DFT results

We ran r2SCAN on a (211) slab of Ca3Ni4In4 (No. 217) (outermost layer NiIn (out of CaNiIn), subsurface 2 Ni) and found that its work function is 3.83 eV. We ran r2SCAN on a (101) slab of LaPt2Si2 (No. 129) (outermost layer 2 La, subsurface PtSi) and found that its work function is 1.99 eV. We ran r2SCAN on the (001) surface of Sr2YIrO6 (P21/c) (ending in O over 2 Sr) and found that its work function is 2.81 eV. We ran r2SCAN on a (100) slab of SmCo2In (No. 51) (outermost layer Co, subsurface SmCoIn) and found that its work function is 4.00 eV. We ran r²SCAN+U on the (010) surface of Cu3GaV4O14 (P1) (ending in O over O, V (out of V2O), O, O, Cu and O) and found that its work function is 7.12 eV. We ran r2SCAN on a (100) slab of monoclinic NiP2 (outermost layer P, subsurface Ni) and found that its work function is 5.03 eV. When the (001) surface of Ba2InGa4Al3 (P-4m2) (ending in Ba over Ga) is calculated with r2SCAN, the work function is 2.00 eV. When a (001) slab of SrPdSi3 (No. 107) (outermost layer Pd, subsurface 2 Si) is calculated with r2SCAN, the work function is 4.56 eV.